Q: What does r²SCAN ΔSCF on r²SCAN+rVV10 geometries give for a surface Ru atom (bonded to 9 Ru, and to N of the adsorbate; 1.2 Å below the adsorbate-free surface's top heavy atom) beside intact adsorbed N2H4 on (2×2)-O/Ru(0001) (0.25 ML, hcp hollow) (coverage 0.99 × 10¹⁴ cm⁻²)?
A: The EB(Ru 3d5/2) (EF = 0, calibrated to one experimental line) is 279.70 eV, the ΔEB(Ru 3d5/2) relative to the substrate line is -0.29 eV, the Ru 3d5/2 XPS shift due to initial-state effects, measured from the substrate's own peak is -0.28 eV and the Ru 3d5/2 core-level shift from the substrate line (final-state part only) is -0.01 eV.